Computed values

r²SCAN predicts that ZrCo2Ge2 (I4/mmm, no. 139) ((110) in-plane biaxial strain of -0.8%) has a lowest ω_opt(Γ) (< 0 if imaginary) of 144.0 cm-1.
vdW-DF3-opt1 gives ordered HgS0.25Se0.25Te0.5 (I-42m, no. 121) a volume of 31.3 A^3/atom.